DFT results

CAM-B3LYP gives GaAl$_{7}$Sr$_{2}$S$_{14}$ (P1, no. 1) a computed band gap of 6.56 eV.
rVV10 gives WS$_{2}$ (P6$_{3}$mc, no. 186) (fixed SnS$_{2}$ cell) a lowest optical phonon at the zone centre (negative if imaginary) of -69.57 cm⁻¹.
SevenNet-0 (machine-learned potential) predicts that In$_{4}$AgNi (P4/mmm, no. 123) has an elastic constant C44 of 12.44 GPa, a Poisson's ratio (Hill average) of 0.392, a longitudinal speed of sound in a polycrystal of 3.188 km/s, a transverse speed of sound in a polycrystal of 1.345 km/s and an elastic Debye temperature of 160.3 K.
GGA-PBEsol predicts that LaNiO2 (P4/mmm) (-1% biaxial strain in the (100) plane) has a lowest optical phonon at the zone centre (negative if imaginary) of 111.2 cm⁻¹.
HSE predicts that W$_{5}$Nb$_{3}$ (Im$\bar{3}$m, no. 229) has a lowest optical phonon at the zone centre (negative if imaginary) of 147.5 cm⁻¹.
GGA-PBEsol predicts that AlInPSb (Pmm2, no. 25) has a lowest optical phonon at the zone centre (negative if imaginary) of 30.59 cm⁻¹.
r²SCAN predicts that Zr$_{2}$Cu (C2/m, no. 12) has a lowest optical phonon at the zone centre (negative if imaginary) of 96.07 cm⁻¹.
Experiment gives MgSiO3 (enstatite, Pbca) a band gap of 8.8 eV (300 K, normal-incidence specular reflectance). LDA gives cubic MgSiO$_{3}$ perovskite a computed smallest direct gap of 3.833 eV.
GGA-PBEsol gives Ga$_{2}$CoSe$_{4}$ (I$\bar{4}$2m, no. 121) (+1.5% biaxial strain in (001), no Poisson relaxation) a magnetic moment of 0.00 μB/atom.
r2SCAN-L gives WZr$_{4}$HfN$_{6}$ (P3m1, no. 156) a formation energy of -1.51 eV/atom.
r2SCAN+D3(BJ) gives ScAlBi2O6 (Cm) a hole mass (harmonic mean over directions) of 3.024 m_e and a highest zone-centre vibration of the computed cell of 609.6 cm⁻¹.
DD-RSH-CAM gives PbLaSbO$_{6}$ (P312, no. 149) (ε$_{biax}$ = -1% in the (11$\bar{2}$0) plane) a computed band gap of 5.03 eV.